Calculated properties

In4Ga2N3As3 (P-4m2) was studied in r2SCAN, where its D_calc equals 6.090 g/cm^3, its ⟨dNN⟩ equals 2.262 Å, its unit-cell edge length a equals 3.803 Å, its c-axis lattice parameter equals 16.32 Å and its mean bond length between the N site and its 4 nearest neighbours equals 2.192 Å.

CoPt4Fe3 (I4/mmm) was studied in PBEsol (remark: not the ground state; doubtful), where its D_calc equals 15.71 g/cm^3, its ⟨dNN⟩ equals 2.648 Å, its unit-cell edge length a equals 3.783 Å, its c-axis lattice parameter equals 14.87 Å and its mean bond length between the Fe site and its 12 nearest neighbours equals 2.661 Å.

C6H2B2Cl2Se4 (#2) was studied in r2SCAN+D3(BJ), where its D_calc equals 2.621 g/cm^3, its ⟨dNN⟩ equals 1.528 Å, its unit-cell edge length a equals 4.104 Å, its cell length b equals 7.308 Å, its c-axis lattice parameter equals 10.39 Å and its mean bond length between the Se site and its 2 nearest neighbours equals 1.912 Å.

MgCdZn4Se6 (#156) was studied in PBEsol, where its D_calc equals 5.039 g/cm^3, its ⟨dNN⟩ equals 2.467 Å, its unit-cell edge length a equals 4.060 Å, its c-axis lattice parameter equals 20.13 Å and its mean bond length between the Se site and its 4 nearest neighbours equals 2.498 Å.

ordered AgSn0.5Si0.5Te2 (#40) was studied in PBEsol, where its D_calc equals 5.629 g/cm^3, its ⟨dNN⟩ equals 2.630 Å, its unit-cell edge length a equals 8.528 Å, its cell length b equals 8.213 Å and its c-axis lattice parameter equals 14.71 Å.

MgTiO3 (Cmcm) was studied in r2SCAN, where its D_calc equals 4.135 g/cm^3, its ⟨dNN⟩ equals 1.976 Å, its unit-cell edge length a equals 2.867 Å, its cell length b equals 9.365 Å, its c-axis lattice parameter equals 7.188 Å and its mean bond length between the Ti site and its 6 nearest neighbours equals 1.966 Å. Experiment gives MgTiO3 (hexagonal, R-3) a density of 3.85 g/cm³ (298 K).

Within r2SCAN, Pt2Ni (#12) is found to have a D_calc of 17.75 g/cm^3, a ⟨dNN⟩ of 2.659 Å, a unit-cell edge length a of 8.468 Å, a cell length b of 3.844 Å, a c-axis lattice parameter of 5.410 Å and a conventional unit cell angle β of 107.4 °.

SrAu4Sn (F-43m) was studied in r2SCAN, where its D_calc equals 12.79 g/cm^3, its ⟨dNN⟩ equals 2.997 Å, its unit-cell edge length a equals 8.021 Å and its mean bond length between the Sr site and its 16 nearest neighbours equals 3.363 Å.

Mg3Pd4Pb2 (P-3m1) was studied in r2SCAN, where its D_calc equals 9.338 g/cm^3, its ⟨dNN⟩ equals 2.784 Å, its unit-cell edge length a equals 4.607 Å, its c-axis lattice parameter equals 8.834 Å and its mean bond length between the Pb site and its 14 nearest neighbours equals 3.049 Å.

C10H6As4Te4 (#69) was studied in r2SCAN+D3(BJ), where its D_calc equals 3.347 g/cm^3, its ⟨dNN⟩ equals 1.512 Å, its unit-cell edge length a equals 7.774 Å, its cell length b equals 11.16 Å, its c-axis lattice parameter equals 21.42 Å and its avg. 1NN shell distance (Te site) equals 1.665 Å.

Within r2SCAN, Rb4RuO4 (C2/m) is found to have a D_calc of 4.395 g/cm^3, a ⟨dNN⟩ of 2.300 Å, a unit-cell edge length a of 9.677 Å, a cell length b of 6.490 Å, a c-axis lattice parameter of 6.358 Å and a conventional unit cell angle β of 106.4 °.

Ag2HgSiSe4 (Pmn21) was studied in r2SCAN, where its D_calc equals 6.114 g/cm^3, its ⟨dNN⟩ equals 2.414 Å, its unit-cell edge length a equals 8.109 Å, its cell length b equals 7.326 Å, its c-axis lattice parameter equals 6.952 Å and its mean bond length between the Ag site and its 4 nearest neighbours equals 2.650 Å.